{"compound": "reaction Ir(MeCp)(cod)* + O* → Ir(cyclo[CCH2CH2CHCHCH2CH2CH])(MeCp)* + OH* on Ir(111) precovered with 7.4 O per nm²", "system": "1.61 nm² cell, cod: 1,5-cyclooctadiene", "method": "harmonic transition-state theory on rev-vdW-DF2", "remark": "this method missed its lab check on clean surfaces' barriers; includes a transfer of charge that depends on the cell, and is probably overstated; may be too fast, as any rise to the separated fragments isn't counted", "log₁₀(k1/s⁻¹), forward step, per site with θ = 1 for each adsorbed reactant, T = 200 °C": 1.3, "log₁₀(k1/s⁻¹), forward step, per site with θ = 1 for each adsorbed reactant, T = 300 °C": 3.4, "log₁₀(k1/s⁻¹), forward step, per site with θ = 1 for each adsorbed reactant, T = 400 °C": 5.0}
{"compound": "CHCHCCH* dissociation to CHCCHC* + H* at the (100) surface of rhodium", "method": "r2SCAN+rVV10//rev-vdW-DF2", "remark": "the same calculation in rev-vdW-DF2 missed its lab check", "barrier height from the adsorbed reactant to the transition state [eV]": 0.67}
{"compound": "pristine Ru(0001)", "system": "Ru atom (in C7H9Ru; bonded to 5 C, and to 3 Ru of the surface) of the adsorbed product of the step Ru(EtCp)2 → Ru(EtCp)* + EtCp*, surface concentration Γ = 0.99 nm⁻²", "method": "RPBE ΔSCF on r2SCAN+rVV10 geometries", "remark": "its lab check passed, but had no case like this; the product may have lower forms; less sure for a transition metal in a compound", "EB(Ru 3d5/2) (EF = 0, calibrated to one experimental line) [eV]": 279.75, "Ru 3d5/2 binding energy shift relative to the substrate peak [eV]": -0.24}
{"compound": "Mg3CdTe4 (magnesium cadmium telluride)", "space_group": "P-43m", "system": "platinum replacing magnesium, ordered alloy, chemical potentials referenced to the elemental phases", "method": "rev-vdW-DF2 with HSE06 band edges", "remark": "not checked against measurements", "defect formation energy with EF halfway between the VBM and CBM [eV]": 3.34, "equilibrium charge state for a mid-gap Fermi level [e]": 0.00}
{"compound": "a-InGaZnO (In:Ga:Zn = 10:1:1)", "system": "In atom (bonded to 6 O at 2.12 to 2.50 Å) (the lower in coupling of 2 such), sample 6, generated by quenching, no defect introduced", "method": "r2SCAN with semicore states", "remark": "such values missed their lab check, which had only other elements; a learned potential made the glass", "¹¹⁵In NMR quadrupolar coupling parameter C_Q [MHz]": -267}
{"compound": "cubic boron monoarsenide", "space_group": "F-43m", "system": "platinum replacing boron", "method": "r2SCAN meta-GGA", "remark": "the spin is unsure", "number of unpaired electrons (q = +1)": 0.0, "number of unpaired electrons (q = 0)": 1, "number of unpaired electrons (q = -1)": 0.0, "μ_Pt in the PAW sphere at defect charge state q = 0 [μ_B]": 0.29}
{"compound": "interstitial H near the interface of SiO2 on 4H-SiC(1-100)", "system": "5.6 Å into the amorphous SiO2 from interface 2, bonded to 1 O at charge +1, bonded to 1 O at charge -1", "method": "r2SCAN meta-GGA", "remark": "one site in one model; shallow levels aren't counted; includes a wider rearrangement of the stack; its rebonding leaves an atom further out short of a bond; involves a charge that breaks a bond of the interface's own; the H stays a proton, with its electrons on the stack's own atoms; its depth differs with its charge", "favoured charge state with the Fermi energy at the 4H-SiC VBM [e]": 1, "q at EF = E_CBM (4H-SiC) [e]": -1}
{"compound": "reduced-density amorphous InGaZnO4 (ρ = 4.75 g cm⁻³)", "system": "nearest metal to an H on metal at an O vacancy holding two H (charge 0)", "method": "LAK ΔSCF on r2SCAN geometries", "remark": "not checked against measurements; a learned potential made the glass; some sites include a lasting rearrangement of the glass", "In 3d core-level binding energy shift relative to the In average in the defect-free film (maximum over 6 sites where the atom is In) [eV]": 0.35, "intersite spread in the chemical shift of the In 3d photoelectron binding energy (1σ, restricted to the 6 sites where that atom is In) [eV]": 0.18, "Zn 2p ⟨ΔEb⟩ over 6 Zn sites (zero at the mean Zn binding energy of the film without defects) [eV]": 0.09, "lowest Zn 2p chemical shift from the mean zinc binding energy in the defect-free film (6 sites where the atom is zinc) [eV]": -0.54, "Zn 2p core-level binding energy shift relative to the Zn average in the defect-free film (maximum over 6 sites where the atom is Zn) [eV]": 0.46, "intersite spread in the chemical shift of the Zn 2p photoelectron binding energy (1σ, restricted to the 6 sites where that atom is Zn) [eV]": 0.38}
{"compound": "amorphous In-Zn-O with In:Zn = 1:5", "system": "O atom (bonded to 1 In and 3 Zn at 1.88 to 2.15 Å), sample 6, generated by quenching, no defect introduced", "method": "r2SCAN with semicore states", "remark": "such values missed their lab check; a learned potential made the glass", "¹⁷O QCC (C_Q) [MHz]": 2.25}
{"compound": "reaction Sc(acac)3* → Sc(CH3C(O)CHC(CH2)O)(acac)2* + H* on Al/Sc-terminated Al3Sc(111) precovered with 3.4 C2H5 per nm²", "system": "2.03 nm² cell, acac: acetylacetonate", "method": "harmonic transition-state theory on optB88-vdW//rev-vdW-DF2", "remark": "the same calculation in rev-vdW-DF2 missed its lab check on clean surfaces' barriers; the layer rearranges into a higher form than its reference, and a lower one may exist; may be too fast, as any rise to the separated fragments isn't counted", "log10 of the forward rate coefficient in s⁻¹ at 200 °C": 3.9, "log10 of the forward rate coefficient in s⁻¹ at 300 °C": 5.6, "log10 of the forward rate coefficient in s⁻¹ at 400 °C": 6.9}
{"compound": "zincblende gallium monoarsenide", "system": "silicon–vacancy complex (Si_Ga–V_As), charge +1, spin 1/2, about Cs symmetry, nucleus: As with 1 Si at 2.39 Å and 3 Ga at 2.48 to 2.49 Å, 2.39 Å from the atom with the most spin, mean of 2 alike", "method": "DD-PBE0 on HSE06 geometries", "remark": "this charge is never the stable one; the isotropic part lacks core polarization", "isotropic hyperfine coupling to arsenic-75 [MHz]": 39.8, "axial component T of the As-75 hyperfine tensor (A∥ = a_iso + 2T) [MHz]": 18.4}
{"compound": "reaction Si2H6* → 2 SiH3* on Si-terminated IrSi(011) (axes b < a < c) precovered with 5.1 F per nm²", "system": "periodic surface cell of 1.57 square nanometres", "method": "rev-vdW-DF2", "remark": "this method missed its lab check on clean surfaces' barriers; any barrier to entering the layer is left out; only an estimate, as no saddle converged; further bonds break past the saddle", "TS energy vs. gas-phase reactant [eV]": -0.15}
{"compound": "RhAl (CsCl prototype), Σ5 (310)[001] symmetric tilt GB, Ge on Al site", "system": "Al substitutional site, 1.9 Å off the boundary plane, 1 solute/0.84 nm²", "method": "r2SCAN meta-GGA", "remark": "not checked against measurements", "solute segregation energy, referenced to a substitutional site in bulk RhAl (negative values favour segregation) [eV]": -0.68}
{"compound": "amorphous In-Ga-O with In:Ga = 1:2", "system": "Ga atom (bonded to 5 O; 3.73 Å from the defect) at an O vacancy (charge +2; the missing O was bonded to 2 In and 1 Ga; nearest metals In at 1.6 Å, Ga at 2.6 Å, In at 2.6 Å, Ga at 3.1 Å and Ga at 3.6 Å)", "method": "r2SCAN meta-GGA", "remark": "not checked against measurements; a learned potential made the glass; includes a lasting rearrangement of the glass; without the cell's charged background, about 0.2 eV higher per unit of positive charge; with the core hole its sign may differ", "initial-state gallium 1s core-electron binding energy minus its mean value in the film without defects [eV]": -0.67, "defect-induced initial-state shift in the Ga 1s binding energy of the same atom [eV]": -0.07}
{"compound": "the reaction SiHI3* → SiI3* + H* on Si-terminated hexagonal MoSi2(10-11)", "method": "harmonic transition-state theory on r2SCAN+rVV10//rev-vdW-DF2", "remark": "the same calculation in rev-vdW-DF2 missed its lab check on barriers; the surface itself rearranges; an adsorbate has partly split; the saddle is mainly another motion than the bond's breaking; further bonds break past the saddle", "log10 of the reverse rate constant in s⁻¹ at 300 °C, per site at unit coverages": -1.2}
{"compound": "intermediate in the aqueous cleavage of the Si-N bond of Si(CH3)3-NHSiH3 (a cluster model of SiCN) by two HF", "system": "3 further explicit waters, etchant at 1 mol/L, its parts already together, associative path; at this point: adduct", "method": "B3LYP-D4/C-PCM", "Si–N(leaving group) distance [angstrom]": 2.295, "d(Si–F) of the new bond [angstrom]": 1.798, "angle θ between the newly formed bond and the bond to the leaving group (LG) [degrees]": 176}
{"compound": "bare Mo(110) surface", "system": "band of the Si-H stretch of SiH bonded to three Mo (2 modes per cell) at the reacting site after the step Si2H6 → SiH3* + SiH3*, slab model with a cell area of 1.1 nm²", "method": "rev-vdW-DF2", "remark": "such values missed their lab check in r2SCAN+rVV10; the product may have lower forms", "intensity-weighted centroid of the harmonic frequencies [cm⁻¹]": 2124}
{"compound": "anatase titanium(IV) oxide", "system": "nitrogen–nitrogen complex (N_O–N_O), charge +1, spin 1/2, about Cs symmetry, nucleus: Ti with 4 O at 1.84 to 1.93 Å and 2 N at 1.90 to 2.23 Å, 2.23 Å from the atom with the most spin", "method": "DD-PBE0 on HSE06 geometries", "remark": "hardly checked against measurements for such a metal; this charge is never the stable one; much of the isotropic part may be the PAW potential's error; the orbital term is left out, and may be large", "A_iso(⁴⁷Ti) [MHz]": 2.70}
{"compound": "Sc at the coincidence interface of Cu(111) with Al-terminated α-Al2O3(0001)", "system": "one solute atom per 0.72 nm², matched at 13:4 surface cells, rotated by 13.9°, Al2O3 strained by -4.2% and -4.2%", "method": "GGA-PBEsol", "remark": "the same calculation in r2SCAN missed its lab check; an idealized interface, with no sites tried inside the Al2O3; the cell's two interfaces act on each other across the thin layer; the fracture surfaces are metastable", "Rice-Wang strengthening energy per solute atom (positive = strengthening, negative = embrittling), solute remaining on the Cu surface [eV]": 1.80}
{"compound": "thermal ALD of Al3Ti on Al-terminated Al3Ti(110) from Ti(N(CH3)2)2Cl2, then Al(CH3CH(CH2)CH3)3", "system": "doses: 10 Pa for 2 s then 100 Pa for 10 s, with 5 s purges", "method": "a mean-field microkinetic model on r2SCAN+rVV10//rev-vdW-DF2 (worse than guessing on published processes)", "remark": "this model missed its lab check; growth from the precursor alone may be false; the model has no sink for the precursor's carbon, so any that stays limits growth; saturation is unsure, as dense layers rebuild the surface; the cycles deposit an excess of the co-reactant's metal, with solid AlN favoured; the co-reactant alone keeps depositing its own metal; the precursor alone deposits more if its residues can form a compound; not yet steady", "net Al gain per ALD cycle at a substrate temperature of 400 °C [atoms/nm²]": 1600, "net Ti gain per ALD cycle at a substrate temperature of 400 °C [atoms/nm²]": 0.00}
{"compound": "amorphous In-Ga-O with In:Ga = 1:5", "system": "O atom (bonded to 3 Ga at 1.82 to 1.96 Å), sample 8, generated by quenching, no defect introduced", "method": "r2SCAN with semicore states", "remark": "such values missed their lab check; a learned potential made the glass", "¹⁷O QCC (C_Q) [MHz]": 6.21}
{"compound": "HfZrO4", "space_group": "Pc", "system": "N on O's site next to N on O's site, polar orthorhombic phase, Hf and Zr in alternate (001) planes, charge +3, spin 1/2, on the O site with 2 Hf and 1 Zr at a mean 2.11 Å and the O site with 2 Hf and 2 Zr at a mean 2.19 Å, about C1 symmetry, nucleus: Hf with 6 O at 1.96 to 2.35 Å and 2 N at 2.21 to 2.70 Å, 2.7 Å from the atom with the most spin", "method": "HSE06 hybrid DFT", "∫(ρ↑ − ρ↓) dV over the atom's Voronoi cell [electrons]": 0.031, "s-projected spin magnetization within the atom's PAW sphere [electrons]": 0.002, "p-projected spin magnetization within the atom's PAW sphere [electrons]": 0.004, "integrated d spin density inside the atomic PAW sphere [electrons]": 0.025}
{"compound": "H2* → 2 H* on Al/Co-terminated CoAl(110) at 7.7 CH3 nm⁻² precoverage", "system": "periodic surface cell of 0.91 square nanometres", "method": "r2SCAN+rVV10//rev-vdW-DF2", "remark": "not checked against measurements; it may split as it lands; the slab's lower magnetic state isn't used", "reaction energy relative to isolated adsorbed species, without coadsorbate interactions [eV]": -1.18}
{"compound": "post-reactive complex for RhHCl2 + AlH3 → RhH2Cl + AlH2Cl (ligand exchange, gas phase)", "system": "on the triplet surface", "method": "ωB97M-V//ωB97X-D3(BJ)", "remark": "not checked against measurements", "enthalpy relative to the separated reactants at 298 K [kJ mol⁻¹]": -220.4}
{"compound": "Pb-substituted SiGe (F-43m, 1.56% Pb occupancy on the Ge site, 3.7×10²⁰ cm⁻³)", "system": "ordered alloy supercell, periodic charge-neutral doping, pristine r2SCAN lattice constants, SOC not included", "method": "TASK on r2SCAN geometries", "remark": "not checked against measurements", "zone-folding-corrected conduction-band group velocity relative to the undoped band's, at the Fermi level that one electron per dopant would give": 1, "spectral weight of the unfolded conduction band at the hypothetical EF for n = N_dopant [%]": 98, "Pb character of the CB (at EF for 1 e⁻ per dopant) [%]": 1.2, "CB weight on replaced host atom (undoped, at EF for n = N_dopant) [%]": 0.8}
{"compound": "monoclinic HfO2", "space_group": "P21/c", "system": "Sc on Hf's site, charge +1, spin 1, about C1 symmetry", "method": "r2SCAN on HSE06 geometries", "remark": "a lower, rearranged state exists", "summed spin population Σρ(Hf) [electrons]": -0.07, "summed spin population Σρ(O) [electrons]": 2.08, "summed spin population Σρ(Sc) [electrons]": -0.02}
{"compound": "non-crystalline Ga2O3", "system": "O atom (neighbours Ga at 1.81 Å (which has 4 O), Ga at 1.89 Å (5 O), Ga at 1.94 Å (5 O)), quenched, defect-free, sample ID 5, 1 eV broadening applied, energy calibrant: measured ZnO peak", "method": "r2SCAN with a full core hole", "remark": "not checked against measurements; a learned potential made the glass", "X-ray absorption cross-section σ at O K-edge peak 1 of 4 [Mb]": 0.91, "O K-edge XANES peak height (absolute cross section, 2nd of 4 peaks) [Mb]": 0.82, "peak absorption cross section σ_peak at the oxygen K edge (3rd peak out of 4) [Mb]": 0.74, "absolute height of the 4th of 4 oxygen K-edge XAS peaks [Mb]": 0.48}
{"compound": "amorphous In-Zn-O with In:Zn = 1:2", "system": "Zn atom (bonded to 4 O; 2.94 Å from the defect) at an O vacancy holding two H (charge +2; as one H on metal and a hydroxyl; the missing O was bonded to 2 In and 2 Zn; nearest metals Zn at 1.9 Å, In at 2.4 Å, Zn at 2.7 Å, In at 2.7 Å and Zn at 3.1 Å)", "method": "r2SCAN meta-GGA", "remark": "not checked against measurements; a learned potential made the glass; without the cell's charged background, about 0.2 eV higher per unit of positive charge; with the core hole its sign may differ", "initial-state zinc 1s core-electron binding energy minus its mean value in the film without defects [eV]": -0.04, "defect-induced initial-state shift in the Zn 1s binding energy of the same atom [eV]": -0.05}
{"compound": "layered hexagonal Zn0.67Mg0.33O with Al donors on 4.17% of the cation sublattice and compensating metal-site vacancies on 2.08% of it, flat layers imposed", "system": "stress-free, Zn29Mg16Al2O48 SQS supercell, one configuration", "method": "r2SCAN+rVV10", "O effective coordination number": 4.5, "mean interatomic distance from O to its bonded neighbors [angstrom]": 2.019}
{"compound": "α-aluminum(III) oxide", "system": "hafnium–hydrogen complex (Hf_Al–H_i), charge +1, spin 1/2, about C1 symmetry, nucleus: Al with 6 O at 1.84 to 2.01 Å, 3.49 Å from the atom with the most spin", "method": "PBEsol on HSE06 geometries", "remark": "this charge is never the stable one", "²⁷Al nuclear quadrupole coupling constant (NQCC) [MHz]": 2.80, "∫(ρ↑ − ρ↓) dV over the atom's Voronoi cell [electrons]": 0.004}
{"compound": "near-interfacial As vacancy in the Al2O3/InAs(001) heterostructure (In-terminated substrate)", "system": "8.2 Å into the InAs from interface 2, the lower cation-terminated (001) face of InAs against Al2O3, at a site bonded to 4 In", "method": "HSE06 hybrid DFT", "remark": "one site in one model; this method missed its lab check", "Fermi contact coupling of 115In at the atom carrying the most spin, charge state +2 [MHz]": 1483.1}
{"compound": "excess In atom in non-crystalline Zr41Si11N48", "system": "seeded in the largest open-volume sites and relaxed, site-averaged", "method": "r2SCAN meta-GGA", "remark": "a learned potential made the glass", "net Bader charge on In at the saddle point of the lowest-barrier jump [e]": -0.04, "volume assigned to indium by Bader partitioning at the transition state of the lowest-activation-energy hop [Å^3]": 24.2, "on-site magnetic moment of indium at the saddle point of the lowest-activation-energy hop [μ_B]": 0, "distance between In and the closest neighboring atom at the saddle point of the lowest-barrier jump [angstrom]": 2.37}